With transition-state theory on HSE06-D3(BJ)//r2SCAN+rVV10, we obtain for the reaction GeH4(g) → GeH3* + H* (dissociative adsorption) at the two atoms of one dimer (bare Ge and bare Ge) on clean Si(001)-2×1, with its top layer of Ge (2.36 nm² cell) (remark: r2SCAN+rVV10 missed its lab check on barriers) a log₁₀ of the first-order rate constant for reaction from the adsorbed state, in s⁻¹, at 800 °C of 9.0 and a log₁₀ of the first-order rate constant for reaction from the adsorbed state, in s⁻¹, at 1000 °C of 9.5. With transition-state theory on r2SCAN+rVV10, we obtain for the reaction N-SiH2(NHtBu)* + NH3 → N-SiH2(NH2)* + tBuNH2 (co-reactant's ligand exchange; following N-H* + SiH2(NHtBu)2 → N-SiH2(NHtBu)* + tBuNH2; the grafted Si is bonded to one NH of the surface) on (0001) surface of β-Si3N4 covered by 6.0 NH2 and 6.0 NH per nm² (periodic surface cell, 1.50 nm²) (remark: this method missed its lab check on barriers) a log₁₀ of the first-order rate constant for reaction from the adsorbed state, in s⁻¹, at 300 °C of -0.2 and a log₁₀ of the first-order rate constant for reaction from the adsorbed state, in s⁻¹, at 400 °C of 1.5. Calculations on the reaction H* + H* → H2(g) (recombinative desorption) at neighbouring atoms of two dimers in one row (Si-H and Si-H) on otherwise clean silicon(001)-2×1 with one phosphorus atom bonded to the first atom as its dimer partner (periodic surface cell, 2.36 nm²) with transition-state theory on HSE06-D3(BJ)//r2SCAN+rVV10 (remark: r2SCAN+rVV10 missed its lab check on barriers; a bare dimer is flat rather than buckled in some state; its electronic state is in doubt) yield a log10(k/s⁻¹) at 400 °C of -2.2, a log10(k/s⁻¹) at 600 °C of 1.5, a log10(k/s⁻¹) at 800 °C of 3.9 and a log10(k/s⁻¹) at 1000 °C of 5.6. Calculations on the reaction Si-H* + ZrCp(NMe2)3 → Si-Zr(C5H5)(NMe2)2* + HNMe2 (ligand exchange on a hydrogen-ended surface) on Si(100)-(2×1):H, one H per surface dimer atom (periodic surface cell, 1.18 nm²) with transition-state theory on rev-vdW-DF2//r2SCAN+rVV10 (remark: not checked against measurements; a lower path may exist) yield a log₁₀ of the first-order rate constant for reaction from the adsorbed state, in s⁻¹, at 100 °C of 5.3, a log₁₀ of the first-order rate constant for reaction from the adsorbed state, in s⁻¹, at 200 °C of 6.8, a log₁₀ of the first-order rate constant for reaction from the adsorbed state, in s⁻¹, at 300 °C of 7.8 and a log₁₀ of the first-order rate constant for reaction from the adsorbed state, in s⁻¹, at 400 °C of 8.5. With transition-state theory on ωB97M-V//r2SCAN+rVV10, we obtain for the ligand transfer F* + AlCl(CH3)2 → CH3* + AlFCl(CH3), which hands CH3 to a top Al atom (originally bonded to 2 O and 2 F) on fluorinated α-Al2O3(0001) with 10.2×10¹⁴ F/cm² (1.37 nm^2 surface supercell) (remark: r2SCAN+rVV10 missed its lab check on barriers; a higher saddle may lie on the way; the products lie above the transition state; the starting site has a lower form) a log10 of the first-order rate constant in s⁻¹ for reaction of the adsorbed reactant at 150 °C of 4.0, a log10 of the first-order rate constant in s⁻¹ for reaction of the adsorbed reactant at 250 °C of 5.6 and a log10 of the first-order rate constant in s⁻¹ for reaction of the adsorbed reactant at 350 °C of 6.7. Calculations on the reaction O-WF5* + GeH4 → O-WHF4* + GeH3F (ligand swap with a co-reactant; following O-H* + WF6 → O-WF5* + HF; the grafted W is bonded to one O of the surface) on α-cristobalite SiO2(101) terminated by 4.9 non-geminal single silanol groups per nm² (periodic surface cell, 1.63 nm²) with transition-state theory on HSE06-D3(BJ)//r2SCAN+rVV10 (remark: not checked against measurements; the products lie above the transition state) yield a log₁₀ of the first-order rate constant for reaction from the adsorbed state, in s⁻¹, at 300 °C of -1.7 and a log₁₀ of the first-order rate constant for reaction from the adsorbed state, in s⁻¹, at 400 °C of 0.1. With transition-state theory on r2SCAN+rVV10, we obtain for the reaction Si2H5* → SiH* + SiH4(g) (elimination from an adsorbed fragment; the group's SiH3 leaves with one of its own H atoms) at two bonded surface atoms (Ge-Si2H5 and Ge-H) on otherwise H-terminated Ge(110) (periodic surface cell, 1.36 nm²) (remark: not checked against measurements; the products lie above the transition state) a log10(k/s⁻¹) at 300 °C of -2.3, a log10(k/s⁻¹) at 400 °C of 0.0 and a log10(k/s⁻¹) at 500 °C of 1.7. Calculations on the etch step *NbO + *F → NbOF(g) (the Nb is an adatom, and takes F from the terrace) on Nb(110) with a terrace F density of 3.3 per nm² (1.23 nm^2 surface supercell) with transition-state theory on RPBE//r2SCAN+rVV10 (remark: not checked against measurements; its electronic state is in doubt; the products lie above the transition state) yield a log10(k/s⁻¹) for barrier crossing at 25 °C of 4.8, a log10(k/s⁻¹) for barrier crossing at 250 °C of 8.4 and a log10(k/s⁻¹) for barrier crossing at 600 °C of 10.3. With transition-state theory on RPBE//r2SCAN+rVV10, we obtain for the reaction NH3(g) → NH2* + H* (dissociative adsorption; NH2 goes to the Ga atom and H to the N atom) at two bonded surface atoms (bare Ga and bare N) on clean Al0.25Ga0.75N(10-10) surface (periodic surface cell, 1.29 nm²) (remark: r2SCAN+rVV10 missed its lab check on barriers; one random arrangement of the alloy; the adsorbed state is at another site) a log₁₀ of the first-order rate constant for reaction from the adsorbed state, in s⁻¹, at 700 °C of 7.9, a log₁₀ of the first-order rate constant for reaction from the adsorbed state, in s⁻¹, at 900 °C of 8.9 and a log₁₀ of the first-order rate constant for reaction from the adsorbed state, in s⁻¹, at 1100 °C of 9.5. Calculations on the reaction C3H8(g) → CH(CH3)2* + H* (dissociative adsorption; CH(CH3)2 goes to the Si atom and H to the C atom) at an atom of a step's edge and a top atom bonded to it (bare C and bare Si) on otherwise H-covered 4H-SiC(0001) with bilayer steps (2.62 nm² cell) with transition-state theory on ωB97M-V//r2SCAN+rVV10 (remark: r2SCAN+rVV10 missed its lab check on barriers) yield a log₁₀ of the first-order rate constant for reaction from the adsorbed state, in s⁻¹, at 1100 °C of 8.7 and a log₁₀ of the first-order rate constant for reaction from the adsorbed state, in s⁻¹, at 1350 °C of 9.4. With transition-state theory on rev-vdW-DF2//r2SCAN+rVV10, we obtain for the reaction PH3(g) → PH2* + H* (dissociative adsorption) at the two atoms of one dimer (bare Si and bare Si) on clean Si(001)-2×1, with one Ga atom just under the site (2.36 nm² cell) (remark: r2SCAN+rVV10 missed its lab check on barriers; the adsorbed state is at another site) a log₁₀ of the first-order rate constant for reaction from the adsorbed state, in s⁻¹, at 400 °C of 7.5, a log₁₀ of the first-order rate constant for reaction from the adsorbed state, in s⁻¹, at 600 °C of 8.6, a log₁₀ of the first-order rate constant for reaction from the adsorbed state, in s⁻¹, at 800 °C of 9.4 and a log₁₀ of the first-order rate constant for reaction from the adsorbed state, in s⁻¹, at 1000 °C of 9.9.